DFT results

formula	symmetry	method	remark	mixing energy relative to VO₂ and NbO₂ in the Pnma structure [meV atom⁻¹]
VNbO₄	Pmc2₁, no. 26	LDA	doubtful: it includes the strain energy of another functional's geometry	-6.147
V₃NbO₈	Pm, no. 6	GGA-PBEsol	doubtful: the cell and its end members may not have kept one structure	-23.29